perovskite TiLaO₃ (Pnma), manganese substituting for titanium, 1 in 8 by DFT-PBEsol (remark: doubtful: the cells may be in different spin or electronic states, so their differences needn't come from the stated change) -> DOS within ~0.4 eV of E_F 0.426 states/eV per atom
Mo₃Nb₂Ta (P4/mmm), (110) face, 4.5 Å film by DFT (LDA) -> E_vac − E_F 4.33 eV
Sc₂Te₃ (C2/m), (010) face, 6.1 Å film by DFT-HSE06 -> electron affinity (EA) 3.83 eV
ThSi2-type YSi2 (I41/amd), (110) surface, 5.5 Å film by rev-vdW-DF2 -> DOS within ~0.2 eV of E_F 0.449 states/eV per atom
InLa₂ (Pnma) by BEEF-vdW (remark: doubtful: it includes the strain energy of another functional's geometry) -> ΔH_f -0.37 eV atom⁻¹
AlRu₆Zr₅ (C2/m) by r2SCAN+SOC -> DOS within ~0.4 eV of E_F 0.262 states/eV per atom
Pb4SSe3 (P21/m), (001) surface, 12.1 Å film by r2SCAN+rVV10 -> computed bandgap 1.29 eV
Nb6IrAu (Pm-3) by r2SCAN+SOC -> computed bandgap 0.00 eV
GaPd₆Zr (P4/mmm), neutral vacant palladium site (next to 8 Pd and 4 Zr), 32-atom cell, from the pure elements by r2SCAN+D3(BJ)-ATM -> energy of formation 2.08 eV
zircon-type ScVO4 (I41/amd), (110) surface, 4.8 Å film by DFT-r2SCAN -> electron affinity (EA) 4.97 eV
NiGeO₃ (R3̄), (112̄0) face, 9.9 Å film by DFT-HSE06 -> largest local spin magnetic moment μ_spin 1.754 Bohr magnetons
MoTi₂Ge₂ (P4/mbm), (100) face, 13.2 Å film by HSE12 -> DOS within ~0.2 eV of E_F 0.466 states/eV per atom
CoZr₄ (Ibam), (010) face, 12.6 Å film by DFT-PBEsol -> E_vac − E_F 3.52 eV
Heusler ScPd2Sn (Fm-3m), (110) surface, 4.6 Å film by DFT-r2SCAN -> surface formation energy 1.17 J m-2
TaW5Mo6 (Immm) by DFT-PBEsol -> DOS within ~0.4 eV of E_F 0.498 states/eV per atom, isotropic shear modulus μ (Hill approximation) 138.3 GPa, E_Hill 358.6 GPa, Poisson's ratio (Hill) 0.296, aggregate compressional wave velocity V_P 5.676 km/s, speed of sound (shear waves, polycrystal) 3.054 km/s
BiGa₃ (P6₃/mmc), (0001) face, 11.5 Å film by DFT-r2SCAN (remark: doubtful) -> DOS within ~0.2 eV of E_F 0.496 states/eV per atom